Calculated properties

B2AsSb (R3m, No. 160), neutral As monovacancy (V_As), 28-atom cell
functional: HSE06+D3(BJ)
calculated gap between filled and empty levels: 0.000 eV
net spin moment of the cell: 1 μB
largest spin moment on one atom: 0.205 μB